Computed values

Crystal & Symmetry & Theory & Result \\
\hline
NbRb2O3F & I4mm & HSE06 hybrid DFT & theoretical minimum direct energy gap 3.88 eV; theoretical electronic band gap E_g with SOC included 2.98 eV \\
Rb4HgBr7 & C2/m & r2SCAN+rVV10 & NN Hg–Br separation 2.51 Å; d_NN(Br–Br) 2.93 Å; NN Rb–Br separation 3.27 Å \\